First-principles data

[PBE0-D3(BJ)] gaseous SnF4(OH2): shortest Sn-F bond length (center to ligand) = 1.892 Å, maximum Sn-F distance between the central atom and its ligands = 1.905 Å, Sn-O bond length (central atom to ligand) = 2.278 Å, IAO partial charge of the central Sn atom = 2.18 e, net Bader charge on the Sn center = 2.74 e
[ωB97X-D3(BJ)] gaseous SnF3(OH)⁻, doublet, anion of: trifluoro(hydroxo)tin: shortest distance from the central tin atom to a ligand fluorine atom = 1.961 Å, largest Sn–F separation between centre and ligand = 2.045 Å, Sn–O distance = 1.990 Å, minimum bond angle θ(F–Sn–F) = 95 degrees, largest F–Sn–F bond angle = 166 degrees, smallest angle between Sn–F and Sn–O bonds at the same Sn atom = 90 degrees
[ωB97X-D3(BJ)] gaseous SnF4(NMe3), name: tetrafluoro(trimethylamine)tin: shortest distance from the central tin atom to a ligand fluorine atom = 1.901 Å, largest Sn–F separation between centre and ligand = 1.917 Å, Sn–N distance = 2.243 Å, minimum bond angle θ(F–Sn–F) = 96 degrees, largest F–Sn–F bond angle = 119 degrees, smallest angle between Sn–F and Sn–N bonds at the same Sn atom = 84 degrees
[PBE0-D3(BJ)] gaseous SnF4(SMe2): shortest Sn-F bond length (center to ligand) = 1.894 Å, maximum Sn-F distance between the central atom and its ligands = 1.914 Å, Sn-S bond length (central atom to ligand) = 2.619 Å, IAO partial charge of the central Sn atom = 2.04 e, net Bader charge on the Sn center = 2.64 e